Task: estimate the MACE-MPA-0 (machine-learned potential) result for RuPdTiSi6 (space group P3m1).
Answer: ΔH_f -0.26 eV/atom

Q: What does r2SCAN meta-GGA give for CuAu-I ordered InGaAs2 (space group P-4m2) (+1.5% biaxial strain in the (001) plane, other dimensions held)?
A: The E_strain is 4.871 meV per atom and the mean in-plane stress σ_∥ (positive = tensile) is 2.009 GPa.